Calculated properties

Within r²SCAN+D3(BJ), CF3I (Cmce) (under an applied pressure of 1.5 GPa) is found to have a longest center-to-vertex distance in the C coordination polyhedron of 1.330 Å and a relative change in volume ΔV/V0 of -12.59 %. Within r²SCAN-L, Lu5Ru4In (P4/mmm) is found to have a formation energy of -0.49 eV per atom. Within rVV10, aluminum monoselenide (P63mc) is found to have a bulk modulus K of 31 GPa. Ta5In2C3 (R-3m) was studied in PET-OMAD-S (machine-learned potential), where its bulk modulus K equals 185 GPa. Within PET-MAD-S 1.6 (machine-learned potential), PbCdSe2 (C2/m) is found to have a mean atomic volume of 26.1 Å³ per atom. Within DFT-r2SCAN, Cd3Hg2Zn3S8 (P3m1) (-1.5% uniaxial strain along [0001]) is found to have a conduction-band effective mass of 0.14 m_e. Within DFT-HSE06, In4Ga3AlAs8 (P-4m2) (+3% [110] uniaxial strain) is found to have a calculated direct gap Eg,dir of 0.722 eV, an E_strain of 4.715 meV/atom and a uniaxial stress σ (positive in tension) of 2.082 GPa. VNbO4 (P-4m2) was studied in MGGAC, where its net magnetization equals 0.33 Bohr magnetons per atom. Ta2WMoCo8 (P3m1) was studied in DFT-HSE06 (remark: doubtful), where its formation energy equals 0.00 eV per atom. Fe2CrMn (Fm-3m) was studied in RPA@PBEsol (remark: doubtful: it includes the strain energy of another functional's geometry), where its formation energy equals 0.12 eV per atom. Ag7Au (C2/m) was studied in DFT (LDA), where its density of states N(E) averaged over approximately EF ± 0.2 eV equals 0.249 states/eV per atom. CrNi2Al (Fm-3m) was studied in DFT-PBEsol, where its density of states N(E) averaged over approximately EF ± 0.4 eV equals 1.000 states/eV per atom, its spin polarization P close to the Fermi level equals 17.94 % and its largest single-site spin moment (m_max) equals 2.408 μ_B.